{"compound": "CF4 adsorbed on amorphous SiO2 functionalized with Si-CH3 groups at 4.1 per nm²", "system": "molecular adsorbate, areal density 0.69 nm⁻²", "method": "rev-vdW-DF2//r²SCAN+rVV10", "remark": "not checked against measurements; one small patch, and a learned potential made the glass", "adsorption energy E_ads (negative = exothermic) [eV]": -0.27}
{"compound": "monoclinic Hf0.5Zr0.5O2, space group P21/c, with Ge substituted on 9.38% of the cation sublattice", "system": "fully relaxed, single Zr15Hf14Ge3O64 SQS", "method": "HSE", "mean static relative permittivity at constant strain": 18.4, "lowest principal static dielectric constant at constant strain": 15.9, "intermediate principal clamped static permittivity ε^S": 18.8, "maximum principal static dielectric constant, strain-clamped": 20.6}